{"formula": "ordered Na0.5Li0.5Ca2SbO", "sg": "#10", "case": "(001) slab", "xc": "r2SCAN+rVV10", "VBM depth below vacuum [eV]": 2.78}
{"formula": "VBiK2O6", "sg": "#19", "xc": "r²SCAN", "net magnetic moment μ [μ_B/atom]": 0.00}